formula & symmetry & theory & result & experiment \\
\hline
NiK₂Te₂ & No. 71 & DFT (PBE) & theoretical density 4.05 g/cm³; energy above the convex hull of competing phases 34 meV per atom; energy of cohesion 2.93 eV/atom & - \\
BiCs₂Fr & No. 225 & r2SCAN+rVV10 & theoretical density 5.78 g/cm³; energy above the convex hull of competing phases -4 meV per atom & - \\
rock-salt BaSe & - & DFT (PBE) & theoretical density 4.87 g/cm³; energy above the convex hull of competing phases -1020 meV per atom; energy of cohesion 4.34 eV/atom & density 5.02 g/cm³ (B1), cohesive energy 186 kcal/mol, or 4.03 eV per atom (six-coordinate structure) \\
Au₃KSi & No. 166 & DFT (r2SCAN) & theoretical density 8.85 g/cm³; energy of cohesion 3.43 eV/atom; density of states at the Fermi level 0.16 per eV per atom & - \\
Lu₂CTe & No. 164 & r2SCAN+rVV10 & theoretical density 9.98 g/cm³; energy of cohesion 5.78 eV/atom; density of states at the Fermi level 0.168 per eV per atom & - \\
KNiO2 & P21/c & r2SCAN+U & theoretical density 4.61 g/cm³ & - \\
V₂ZrN₂ & No. 113 & DFT (PBE) & theoretical density 6.48 g/cm³; energy above the convex hull of competing phases 96 meV per atom; energy of cohesion 6.69 eV/atom; density of states at the Fermi level 0.61 per eV per atom & - \\
Hf₂BiCsO₆ & No. 26 & DFT (r2SCAN) & theoretical density 8.87 g/cm³; energy above the convex hull of competing phases 41 meV per atom; energy of cohesion 6.10 eV/atom & - \\